DFT results

According to r2SCAN, A-type dieuropium trioxide in P-3m1 has a largest atomic moment of 5.95 μB, a magnetisation of 1.95 T and a lead of parallel spins over the best other order of 1 meV per magnetic atom.

At the r2SCAN level, ordered Rb0.5K0.5CoO2 in I-4 shows a largest atomic moment of 2.54 μB, a magnetisation of 0.00 T and a lead of parallel spins over the best other order of -292 meV per magnetic atom.

According to r2SCAN, KEuAu5Si3 in P4mm has a largest atomic moment of 6.76 μB, a magnetisation of 0.00 T, a size of the spin polarisation at Fermi level of 0.0 % and a lead of parallel spins over the best other order of -4 meV per magnetic atom.

At the r2SCAN level, OsReBr6 in P-31m shows a largest atomic moment of 1.64 μB, a magnetisation of 0.00 T and a lead of parallel spins over the best other order of -59 meV per magnetic atom.

At the r2SCAN level, Co3FeGaSe6 in P63 shows a largest atomic moment of 3.53 μB, a magnetisation of 0.00 T and a lead of parallel spins over the best other order of -199.6 meV per magnetic atom.

At the r2SCAN level, V(HF2)F2 in C2/m shows a largest atomic moment of 1.52 μB, a magnetisation of 0.00 T and a lead of parallel spins over the best other order of -78.8 meV per magnetic atom.

At the r²SCAN+rVV10 level, chromous bromide in P21/c shows a largest atomic moment of 3.54 μB, a magnetisation of 0.00 T and a lead of parallel spins over the best other order of -2.8 meV per magnetic atom.

At the r²SCAN+U level, Zn3Ni4O8 in R-3m shows a largest atomic moment of 1.69 μB, a magnetisation of 0.00 T and a lead of parallel spins over the best other order of -8 meV per magnetic atom.